DFT results

compound & symmetry & system & method & calculated electronic band gap [eV] \\
\hline
CuInSn (110) surface & F-43m & film 8.9 angstroms in thickness & HSE06 & 0.00 \\
Cd2HgS2Te & I-4m2 & - & r2SCAN+D4 & 0.56 \\
TeTi3 (111) surface & Pm-3m & film 14.1 angstroms in thickness & LDA & 0.00 \\
Al3CuNb2 & P63/mmc & - & HISS & 0.00 \\
Pt5In & Cmmm & (010) surface, 6.0 Å film & r2SCAN+D3(BJ)+SOC & 0.00 \\
CoLaSr (001) surface & Cmcm & film 7.9 angstroms in thickness & HSE06 & 0.00 \\
Hg2MgTe3 (100) surface & Cmc21 & film 20.6 angstroms in thickness & HISS & 1.80 \\
AsF5K2O & I4mm & - & revTPSS & 4.02 \\